Computed values

monoclinic Cd₂Zn₂Se₃Te [Pm] was studied in B1WC, where its calculated bandgap energy equals 1.6 eV. LiCa3Ru2Ga6 [R3m] was studied in SOGGA, where its calculated bandgap energy equals 0.0 eV. As measured, unstrained AlN (hexagonal) has a band gap of 6.2 eV (300 K, direct). tetragonal aluminium nitride [P4₂/mnm] (-2% equibiaxial strain in (110)) was studied in B3PW91, where its calculated bandgap energy equals 5.8 eV. monoclinic CuCdGaS₃ [Cm] ((001) in-plane biaxial strain of +3%, no out-of-plane cell relaxation) was studied in r2SCAN meta-GGA, where its calculated bandgap energy equals 0.3 eV.